Calculated properties

formula & space group & case & method & remark & result \\
\hline
hydroxylated α-Al2O3(0001) (5.1 terminal OH/nm², 5.1 bridging OH/nm²) & - & C atom (in C9H24HfN3; bonded to 3 H and N; one of 3 alike) of the adsorbed product of the step O-H* + Hf(NEtMe)4 → O-Hf(NEtMe)3* + HNEtMe, coverage 0.73 × 10¹⁴ cm⁻² & r2SCAN+rVV10 & the product may have lower forms & min. C-H bond distance 1.09 Å; longest C–H bond 1.10 Å; carbon–nitrogen bond length 1.45 Å; height above the topmost non-hydrogen atom of the adsorbate-free surface 2.8 Å \\
the aqueous cleavage of the Al-N bond of AlF2(H2O)-NHAl(OH)2(H2O) (a cluster model of AlN) by acid hydrolysis with H3O⁺ & - & 3 further explicit waters, etchant at 1 mol/L, hydrolysis & ωB97M-V/SMD//B3LYP-D4 & this method missed its lab check; the change with temperature is unreliable; the metal has fewer neighbors than in many solids, so may react far more easily than its film; the metal may hold too few waters; ωB97M-V's barriers on metals are below measured ones; forms with a further bridge, which can be much lower, were left out & largest free energy barrier at 80 °C measured from the reactants or any preceding minimum 61.9 kJ/mol; log10 k (Eyring, per bond, k in s⁻¹, 80 °C, 1 M etchant) 3.7; largest free energy barrier at 160 °C measured from the reactants or any preceding minimum 61.0 kJ/mol; log10 k (Eyring, per bond, k in s⁻¹, 160 °C, 1 M etchant) 5.6 \\
lone Cu adatom at a square-microfaceted A step on Au(111) & - & - & r2SCAN+rVV10 & this method missed its lab check on barriers & terrace migration energy for hopping, upper terrace 0.104 eV; hopping activation energy along the base of the step 0.587 eV; step-edge crossing barrier for a downward hop, referenced to the adatom at the upper edge 0.409 eV; ESB for a descending hop (descent transition state relative to terrace transition state) 0.251 eV; step-descent barrier by exchange, from the upper step edge 0.134 eV; ΔEES for the exchange mechanism, ETS(descent) − ETS(terrace) -0.024 eV \\
4H-SiC & P63mc & vanadium (V, which isn't a vacancy) on Si's site next to a vacancy of Si, 4H polytype, charge -1, spin 1, on the hexagonal site of Si and the quasi-cubic site of Si, about Cs symmetry, nucleus: Si with 4 C at 1.84 to 1.90 Å, 1.84 Å from the atom with the most spin, mean of 2 alike & r2SCAN on HSE06 geometries & - & Voronoi spin population of the atom 0.007 electrons \\
bare Ni(111) substrate & - & ordered monolayer of the phosphonic acid C12H27O3P (R-PO(OH)2 → RPO3* + H2, R = dodecyl), 3.85 molecules/nm², 1 per cell & r2SCAN+rVV10 on rev-vdW-DF2 geometries & not checked against measurements; uncertain by about 0.2 μB & spin moment change Δms of the FM slab on coating 0.4 μB per molecule \\
a-InZnO (In:Zn = 1:5) & - & O atom (bonded to 3 In and 1 Zn; 3.67 Å from the defect) at an O vacancy holding one H (charge -1; as H on metal; the missing O was bonded to 1 In and 3 Zn; nearest metals Zn at 1.8 Å, Zn at 2.0 Å, Zn at 2.2 Å, In at 2.7 Å and Zn at 3.0 Å) & r2SCAN & such values missed their lab check; a learned potential made the glass; it may ionize in a larger cell; metals trap two of the electrons, and in HSE06 such forms are almost never as stable as charge +1; includes a lasting rearrangement of the glass & oxygen-17 quadrupolar coupling C_Q -2.26 MHz; quadrupolar asymmetry 0.26 \\
decomposition of SiH2I2* into SiHI2* and H* over Si-terminated C54 TiSi2(111) with N(CH3)2 preadsorbed at 3.7 × 10¹⁴ cm⁻² & - & surface cell area 1.36 nm² & rev-vdW-DF2 & not checked against measurements; it may split as it lands; the layer rearranges into a higher form than its reference, and a lower one may exist & reaction energy E_rxn, non-interacting separate adsorbates -0.50 eV \\
ferroelectric orthorhombic hafnium oxide & - & complex of a La atom occupying a Hf lattice site and an O-site vacancy (LaHf–VO), charge 0, spin 1/2, on the O site with 3 Hf at a mean 2.10 Å, about C1 symmetry, nucleus: Hf with 7 O at 2.02 to 2.26 Å, 3.5 Å from the atom with the most spin & PBEsol on HSE06 geometries & hardly checked against measurements for such a metal; the electron may be partly the host's own; the orbital term is left out, and may be large; the isotropic part lacks core polarization & Hf-177 isotropic HFCC 26.0 MHz; dipolar ¹⁷⁷Hf hyperfine coupling constant T (A∥ = a_iso + 2T) 0.78 MHz \\
non-crystalline In–Ga–Zn oxide with [In]:[Ga]:[Zn] = 10:1:1 & - & O atom (bonded to 2 In and 1 Ga; 3.40 Å from the defect) at an O vacancy (charge +2; the missing O was bonded to 2 In and 1 Zn; nearest metals Zn at 1.7 Å, In at 2.5 Å, In at 2.6 Å, In at 3.4 Å and In at 3.5 Å) & r2SCAN & such values missed their lab check; a learned potential made the glass & oxygen-17 quadrupolar coupling C_Q 4.66 MHz; quadrupolar asymmetry 0.54 \\
surface-hydroxylated anatase TiO2(001) (4.7 OH_t/nm²) & - & N atom (bonded to H, C and N; donating an H bond to O) of intact adsorbed 1,2,4-triazole, coverage 0.78 × 10¹⁴ cm⁻² & r2SCAN on r2SCAN+rVV10 geometries & the real surface's full reconstruction is left out & atoms-in-molecules (AIM) charge on N in the ground state -0.93 e; Bader charge of N with the core hole (hole charge included) -0.98 e; Bader electrons gained by the adsorbate upon core-hole creation (overestimates the charge transfer) 0.15 \\
rutile germanium dioxide & - & complex of a F atom occupying an O lattice site and a N atom occupying an O lattice site (FO–NO), charge +1, spin 1/2, about C2v symmetry, nucleus: N with 3 Ge at 1.89 to 1.97 Å, part of the defect and with the most spin & DD-PBE0 on HSE06 geometries & - & ¹⁴N isotropic hyperfine coupling constant 35.5 MHz; axial part b of the ¹⁴N hyperfine interaction (A∥ = a_iso + 2b) 42.7 MHz; ¹⁴N quadrupole coupling constant e²qQ/h 3.52 MHz; Voronoi spin population of the atom 0.895 electrons \\
wurtzite-type AlN with beryllium substituted on 8.33% and tin on 8.33% of the cation sites & - & zero stress, single Al40Be4Sn4N48 SQS, lowest-energy unconstrained switching path found, 48 f.u. reversed & HSE06 on r2SCAN+rVV10 geometries & - & theoretical energy band gap (at the transition state) 3.73 eV \\